PBEsol gives tetragonal PW3 (space group I-42m, no. 121) a magnetic moment per atom of 0.0 μB/atom.